DFT-HSE06 run on Ag3SF2 in Immm, no. 71 finished: electronic DOS in a window of about ±0.2 eV centered on the Fermi energy = 0.191 states/eV per atom
DFT-HSE06 run on MnRuCoGa in R3m, on the lattice of MnRuIrGa finished: electronic DOS in a window of about ±0.4 eV centered on the Fermi energy = 0.352 states/eV per atom, electron spin polarization in an energy window around EF = -0.45 %, largest atomic spin magnetic moment = 4.017 μ_B
DFT-PBEsol run on Ni3Co4Ag in Cm, no. 8 finished: theoretical density = 9.618 g/cc, average nearest-neighbor distance = 2.428 Å, a-axis length = 9.249 Å, lattice parameter b = 2.535 Å, cell parameter along the c axis = 8.647 Å, lattice parameter β (conventional cell) = 117.7 °
DFT-PBEsol run on Ni3Cu5 in P4mm, no. 99, -1% uniaxial strain along [110] finished: electronic DOS in a window of about ±0.2 eV centered on the Fermi energy = 0.919 states/eV per atom, strain energy Es = 0.694 meV per atom, uniaxial stress σ (positive in tension) = -2.048 GPa
DFT-PBEsol run on Be3CdHg3S7 in R3m, no. 160, -0.5% uniaxial strain along [0001] finished: conduction-band effective mass = 0.10 mₑ
MVS run on La2Rh2PdSn3 in Amm2, no. 38 finished: electronic DOS in a window of about ±0.2 eV centered on the Fermi energy = 0.592 states/eV per atom
DFT-r2SCAN run on CoNi2Pt3Al6 in Pm, no. 6 finished: atomic volume = 13.1 Å3/atom
DFT-PBEsol run on Ba2SrIn3Si3H3 in R3, no. 146 finished: reciprocal of the direction-averaged inverse hole effective mass = 0.554 mₑ, median of the energy distribution of optical transitions = 2.448 eV
DFT-r2SCAN run on Au2Cu2O3 in I41/amd, no. 141, on the lattice of Ag2Cu2O3 finished: average nearest-neighbor distance = 1.978 Å, mean bond length between the Au site and its 2 nearest neighbours = 2.035 Å
DFT-HSE06 run on Mg4La4BiP3O2 in Amm2, no. 38 finished: computed Eg = 0.00 eV
DFT-r2SCAN run on Fe2CoGe in F-43m, no. 216, -1% uniaxial strain along [001] (remark: doubtful: the reference from which the result counts may be unsound) finished: strain energy Es = -0.974 meV per atom
PET-OMat-S (machine-learned potential) run on MnAg10 in C2/m finished: E_f = 0.04 eV per atom